Calculated properties

Crystal	Symmetry	Case	Method	Remark	Result
zinc diphosphide	Pna21, No. 33	p-type transport	HSE06 + SOC	-	maximum power factor per unit relaxation time (PF/τ) for Seebeck magnitudes ≥ 100 μV/K at 300 K 27 ×10¹⁰ W/(m K² s)
K2NiAs2	Cmcm, No. 63	-	r2SCAN + SOC	The undoped crystal's own electrons and holes change the coefficient by 10 μV/K or more up to 10¹⁸ per cm³ at 300 K, up to 10²⁰ at 600 K and up to 10²⁰ at 900 K, and the second set's often at heavier doping and lower temperature too. Those values, of which some even have their sign reversed, hang on the gap, and on giving electrons and holes the same relaxation time. r2SCAN usually makes a gap too narrow. HSE06 gives these bands a gap of 1.41 eV	intrinsic a-axis thermopower at 300 K -672 μV K⁻¹; intrinsic a-axis thermopower at 600 K -423 μV K⁻¹; intrinsic a-axis thermopower at 900 K -350 μV K⁻¹; intrinsic b-axis thermopower at 300 K -410 μV K⁻¹; intrinsic b-axis thermopower at 600 K -387 μV K⁻¹; intrinsic b-axis thermopower at 900 K -351 μV K⁻¹
Al5Sb3Te3	Pmm2	-	r2SCAN+rVV10 and r2SCAN	signs depend on the cell's orientation	piezoelectric tensor component e15 -0.10 C/m2; piezoelectric tensor component e24 -0.12 C/m2; piezoelectric tensor component e31 -0.09 C/m2; piezoelectric tensor component e32 -0.04 C/m2; piezoelectric tensor component e33 -0.05 C/m2
CdIn4P4Se	R3m, No. 160	-	r2SCAN+rVV10	-	Cd-projected ⟨ωph⟩ 100 cm⁻¹; In-projected ⟨ωph⟩ 122 cm⁻¹; P-projected ⟨ωph⟩ 289 cm⁻¹; Se-projected ⟨ωph⟩ 149 cm⁻¹
wurtzite magnesium selenide	P63mc, No. 186	-	r2SCAN and r2SCAN+rVV10	-	static dielectric constant 7
AuInTe2	I-42m, No. 121	electron carriers	r2SCAN + SOC	-	largest ratio of power factor to scattering time at 300 K 5.7 ×10¹⁰ W/(m K² s); largest ratio of power factor to scattering time at 600 K 18 ×10¹⁰ W/(m K² s); largest ratio of power factor to scattering time at 900 K 31 ×10¹⁰ W/(m K² s)
Y2CSe	R-3m, No. 166	-	r2SCAN	-	V/N 20 Å3/atom
NbNiSi	Pnma	-	r2SCAN	-	dν/dP of the highest-wavenumber mode 3.3 cm-1/GPa; Grüneisen parameter of the highest-frequency mode 1.71; lowest mode Grüneisen parameter γi, excluding modes below 50 cm-1 1.4; modulus of volume elasticity 221 GPa